DFT results

We ran DFT-PBEsol on CoCu2 [I4/mmm] and found that its density of states within about 0.2 eV of the Fermi level is 0.815 states/eV per atom, its mean Fermi velocity is 3.581 10⁵ m/s, its spin polarisation near the Fermi level is -61.30 % and its largest spin moment on one atom is 1.594 μB.